Computed values

Within a mean-field microkinetic model on rev-vdW-DF2 (worse than guessing on published processes), Mo deposition on Mo(110) by thermal ALD (first pulse Mo((CH3)3CN)2(N(CH3)2)2, second pulse CH3OH) (doses: 10 Pa for 2 s then 100 Pa for 10 s, with 5 s purges) (remark: this model missed its lab check; the model has no sink for the precursor's carbon, so any that stays limits growth; saturation is unsure, as dense layers rebuild the surface; no growth of Mo, with solid C favoured; that may be false, as this functional puts deposition too far uphill; not yet steady) is found to have a net Mo atom uptake per ALD cycle at 100 °C of 0.00 atoms/nm² and a net Mo atom uptake per ALD cycle at 200 °C of 0.00 atoms/nm².